DFT results

OH-terminated amorphous SiO$_{2}$ (4.1 OH nm⁻²), reaction CH3O3S* + H* → MeSO3H at a full inhibitor layer of methanesulfonic acid (bound by MeSO3H + OH* → CH3SO3* + H2O; 3.4 per nm²), 1.45 nm² cell by r2SCAN+rVV10 (remark: one patch of a glass that a learned potential made; the slab has a lower form) -> net Bader charge of the reacting Si atom at the TS 3.36 e, net Bader charge of the reacting H atom at the TS 0.64 e
Σ25(710) STGB (rotation axis [001]) in face-centered cubic Rh by RPBE (remark: the same calculation in r2SCAN missed its lab check) -> grain-boundary energy, γ$_{GB}$ 1.382 J/m²
reaction Al(EtCp)(CH3)2* → Al(EtCp)(CH3)* + CH3* on Al/Ir-terminated IrAl(110) by harmonic transition-state theory on optB88-vdW//rev-vdW-DF2 (remark: the same calculation in rev-vdW-DF2 missed its lab check on barriers) -> decadic logarithm of the forward rate coefficient in s⁻¹ at 200 °C 9.5, decadic logarithm of the forward rate coefficient in s⁻¹ at 300 °C 10.1, decadic logarithm of the forward rate coefficient in s⁻¹ at 400 °C 10.6, lg(k$_{rev}$/s⁻¹) at 300 °C, site-normalised, unit coverages 5.9, log10 of the reaction probability per gas-surface collision at 300 °C 0.0
F on O's site in amorphous In-Ga-Zn oxide (In:Ga:Zn = 1:1:2), at an O site originally bonded to Ga at 1.83 Å, Zn at 1.95 Å, Zn at 1.97 Å, Zn at 2.05 Å by DD-PBE0 (remark: a learned potential made the glass; not checked against measurements; one site in one model) -> energy of reaction of ½F$_{2}$ with the oxygen vacancy of charge 0 to give a filled site of charge +1 (Fermi level at the bottom of the conduction band, negative if energetically favourable) -3.73 eV, energy of reaction of ½F$_{2}$ with the oxygen vacancy of charge +2 to give a filled site of charge +1 (Fermi level at the bottom of the conduction band, negative if energetically favourable) -5.36 eV
clean Si(001)-2×1, with its top layer of Ge, reaction As (second layer) + Ge (top layer) → As (top layer) + Ge (second layer) (direct exchange between the top two layers; the two bonded atoms swap places directly, with no adatom or vacancy to help), 2.36 nm² cell by HSE06-D3(BJ)//r2SCAN+rVV10 (remark: not checked against measurements) -> reaction energy, E(products) − E(reactants) -0.49 eV
amorphous In-Ga oxide (In:Ga = 1:2), O atom (bonded to 1 In and 2 Ga; 3.78 Å from the defect) at an O vacancy holding one H (charge +1; as H on metal; the missing O was bonded to 1 In and 3 Ga; nearest metals Ga at 2.1 Å, Ga at 2.1 Å, In at 2.2 Å, Ga at 2.4 Å and Ga at 3.2 Å) by DFT-r2SCAN (remark: such values missed their lab check; a learned potential made the glass) -> ¹⁷O quadrupolar coupling constant C_Q 3.12 MHz, η$_{Q}$ 0.38
wurtzite GaN in P63mc, Pd on Ga's site, net spin 2 μB at charge -1 and 1 μB at charge -2 by DFT-r2SCAN (remark: one charge would lose its carrier to a band; such values missed their lab check) -> structural relaxation energy of the q = -1 state from the atomic positions of the q = -2 state 0.62 eV, mean number of phonons emitted (Huang–Rhys factor) on relaxing in charge state -1 from the charge -2 geometry 32, effective harmonic phonon energy of the q = -1 potential energy curve in the -1/-2 configuration coordinate diagram 16 meV, structural relaxation energy of the q = -2 state from the atomic positions of the q = -1 state 0.48 eV, mean number of phonons emitted (Huang–Rhys factor) on relaxing in charge state -2 from the charge -1 geometry 23, effective harmonic phonon energy of the q = -2 potential energy curve in the -1/-2 configuration coordinate diagram 15 meV
elementary step OC(O)C(O)CC(O)O* + * → OC(O)CC(O)CO* + O* on Cu(111) by rev-vdW-DF2 (remark: this method missed its lab check; a lower path, on which other bonds change too, may exist) -> transition-state energy relative to the adsorbed reactant 1.33 eV
SiO2 on Si0.75Ge0.25(110) strained to Si, Si atom (bonded to 4 O at 1.61 to 1.63 Å; 3.2 Å from the defect's centre; 2.4 Å into the amorphous SiO2 from the interface) at interstitial H (charge -1; at the interface) in a stack by HSE06 ΔSCF (remark: atoms' shifts narrowly missed their lab check; one small model of the interface; the frozen core made Si's shifts 12% too large in test molecules; includes this model's interface dipole) -> Si 2p binding energy minus its average over interior sites of the Si$_{0.75}$Ge$_{0.25}$ without the defect 3.04 eV
NH$_{2}$/H-terminated AlN(10$\bar{1}$0) (one NH$_{2}$ on each surface Al, one H on each surface N), band of the rock of NH2 bonded to Al (3 modes per cell) at the reacting site after the step N-H* + MoO2Cl2 → N-MoO2Cl* + HCl, 0.9 nm² cell by r2SCAN+rVV10 (remark: the product may have lower forms; less sure, as it couples to atoms that were held) -> intensity-weighted harmonic frequency ΣI_iω_i/ΣI_i 737 cm⁻¹, harmonic freq. (deuterated, H → D) 562 cm⁻¹
ZrO$_{2}$:Al,Gd (P21/c monoclinic), Al on 6.25% and Gd on 6.25% of cation sites, compensating vacancies on 3.12% of O sites, stress-free, one quasi-random Zr28Al2Gd2O62 cell by DFT-r2SCAN (remark: not checked against measurements) -> short lattice constant of the pseudocubic cell 5.168 Å, length of the middle pseudocubic axis 5.191 Å, longest cell edge in the pseudocubic setting 5.360 Å
an isolated pair of neutral Fe and Mo atoms, lowest electronic state found, relative to the separate atoms by scalar-relativistic Hartree-Fock (remark: not checked against measurements) -> interaction energy ΔE$_{int}$ at 0.25 Å 11085.2 eV, interaction energy ΔE$_{int}$ at 0.3 Å 7205.1 eV, interaction energy ΔE$_{int}$ at 0.35 Å 4811.1 eV, interaction energy ΔE$_{int}$ at 0.4 Å 3357.3 eV, interaction energy ΔE$_{int}$ at 0.45 Å 2401.5 eV, interaction energy ΔE$_{int}$ at 0.5 Å 1755.1 eV
amorphous HfO$_{2}$ with a surface OH density of 6.7 nm⁻², surface O atom (bonded to 2 H and Hf; donating an H bond to Cl, donating an H bond to O; 1.2 Å below the adsorbate-free surface's top heavy atom) beside intact adsorbed BCl3, coverage 0.84 per nm² by r2SCAN ΔSCF on r2SCAN+rVV10 geometries (remark: its lab check passed, but had no case like this; one small patch, and a learned potential made the glass; a bond of the surface opens) -> O 1s BE (vs. E$_{vac}$ of the adsorbate-free surface, one-point calibration to experiment) 537.60 eV, O 1s CLS relative to the substrate component 3.25 eV, initial-state contribution to the O 1s core-level shift relative to the substrate peak 1.73 eV, final-state relaxation term in BE(O 1s) − BE(substrate O 1s) 1.52 eV
the gas-phase reaction InMe3(OH2) → InMe3 + H2O by a collision-limit estimate on ωB97M-V//PBE0-D3(BJ) (remark: not checked against measurements) -> upper-limit estimate of log10(k$_{∞}$ / s⁻¹) at T = 200 °C 12.0, upper-limit estimate of log10(k$_{∞}$ / s⁻¹) at T = 300 °C 12.7
W (110), bare, reaction Hf(NMe2)4 → Hf(NMe2)3* + NMe2* (Hf(NMe2)4 = tetrakis(dimethylamido)hafnium) at a full inhibitor layer of butanal (bound by butanal → C4H7O* + ½ H2; 4.0 per nm²), 1.48 nm² cell by optB88-vdW//r2SCAN+rVV10 (remark: not checked against measurements; the inhibitors move aside, over an unknown barrier) -> ΔE, separated reactants → adsorbed products 0.23 eV
Si$_{36}$N$_{22}$C$_{28}$H$_{54}$ model of a-SiCN:H at 39 at% H, one Kr atom, at one cell's lowest site, centred 2.97 Å from the nearest atom of the undisturbed glass, closest contact Kr to H 2.97 Å by rev-vdW-DF2 on r2SCAN+rVV10 geometries (remark: not checked against measurements; the glass is a bond-switching model) -> incorporation energy E$_{inc}$ (free-gas reference, negative means bound) -0.34 eV